Computed values

Crystal; Space group; Case; Method; Result
orthorhombic Zr₂NiZnGe₂; Immm; (010)-oriented surface, 7.7 Å thick film; PBEsol; surface energy 2.1 J/m²
cubic ordered Sr₀.₂₅Ca₀.₇₅Pb₃; Im-3m; -; PET-OMAD-S (machine-learned potential); "shear modulus (VRH average) 14.96 GPa; polycrystalline Young's modulus (Hill) 39.81 GPa; highest Γ-point phonon frequency of the simulation cell 141.3 cm⁻¹; energy relative to the composition-weighted average of SrPb₃ and CaPb₃ in their Pm-3m forms -0.268 meV atom⁻¹; ν (Hill average) 0.331; longitudinal sound speed in the polycrystalline material 2.481 km s⁻¹"
cubic aluminium arsenide; -; As(Al)× center, 32-atom cell, Al-rich growth conditions; MACE-MPA-0+D3(BJ) (machine-learned potential); energy of formation 2.6 eV
trigonal C₂Si; P3m1; -; r2SCAN; volume per atom 9 Å³ per atom